Simulation summary

* Cu21 Ir1 Mg14 Rh6 in R-3: RPBE (remark: −1.76 eV on another face) CO adsorption energy (RPBE) -2.41 eV
* NiPd2Si3 in P21/c, (100) surface: RPBE CO adsorption energy (RPBE) -0.36 eV